Calculated properties

Formula & Symmetry & Case & Method & Remark & Result & experimental value \\
\hline
SrCu4Sn2 & I4/mcm & +1.2% biaxial strain in the (001) plane & PBEsol & - & density of electronic states g(E) within roughly 0.4 eV on either side of the Fermi level 0.298 states/eV per atom; average in-plane stress (tensile positive) 1.601 GPa & - \\
CoMn2Ni6 & C2/m & - & SevenNet-0 (machine-learned potential) & - & minimum optical phonon frequency ω_min at the Γ point (imaginary modes negative) 128.6 1/cm & - \\
ordered Hf0.5Zr0.5Si & P4/mmm & +2% uniaxial strain along [100] & SCAN & - & density of electronic states g(E) within roughly 0.2 eV on either side of the Fermi level 0.211 states/eV per atom; average Fermi velocity 4.103 10⁵ m/s; energy difference ΔE with respect to the unstrained lattice 1.788 meV/atom; σ (uniaxial, tension positive) 1.575 GPa & - \\
CsRbMgCrH6 & P3m1 & spins alternating (10-10) planes & PBEsol & - & maximum site-projected spin moment 1.491 μ_B; ΔE vs. ferromagnetic start 1.85 meV per Cr atom & - \\
Ge4Sb2S7 & R-3m & -1% uniaxial strain along [1-100] & rev-vdW-DF2 & - & average electron effective mass 0.22 m0 & - \\
KNaCeCl6 & Cm & - & PBEsol & - & calculated VBM–CBM gap 1.77 eV & - \\
Cu2HfSSe2 & C2/m & - & r²SCAN & - & orientationally averaged effective hole mass (harmonic average) 0.772 m0 & - \\
ordered Ta0.5Nb0.5Rh3 & P4/mmm & -3% biaxial strain in the (001) plane & PBEsol & - & density of electronic states g(E) within roughly 0.2 eV on either side of the Fermi level 0.543 states/eV per atom; energy difference ΔE with respect to the unstrained lattice 42.95 meV/atom; average in-plane stress (tensile positive) -16.63 GPa & - \\
ordered ScSe0.2S0.8 & Immm & - & r2SCAN+D3(BJ) & - & V/N 17.9 Å³ per atom & - \\
face-centered cubic cobalt metal & - & - & r2SCAN-L & - & calculated VBM–CBM gap 0.00 eV & band gap 0 eV (A1, metallic, no gap) \\
MnNi2Al3 & P4/mmm & - & PBEsol & not the ground state & magnetic moment per atom 0.33 μB per atom & - \\
InPbSb & P63mc & -1.5% biaxial strain in the (0001) plane & r²SCAN & - & density of electronic states g(E) within roughly 0.2 eV on either side of the Fermi level 0.355 states/eV per atom; energy difference ΔE with respect to the unstrained lattice 2.766 meV/atom; average in-plane stress (tensile positive) -0.981 GPa & - \\